{"formula": "the reaction Cu(CH3CH(CH3)NC(CH2)NCH(CH3)CH3)* → Cu* + CH3CH(CH3)NC(CH2)NCH(CH3)CH3* on Al/Cu-terminated η2-CuAl(001) (axes b < c < a)", "xc": "harmonic transition-state theory on optB88-vdW//rev-vdW-DF2", "remark": "the same calculation in rev-vdW-DF2 missed its lab check on barriers", "log10 k_fwd (s⁻¹) at 200 °C": 3.8, "log10 k_fwd (s⁻¹) at 300 °C": 5.5, "log10 k_fwd (s⁻¹) at 400 °C": 6.6, "log₁₀(k_−1/s⁻¹), reverse step, per site with θ = 1 for each reacting adsorbate, T = 300 °C": 5.5}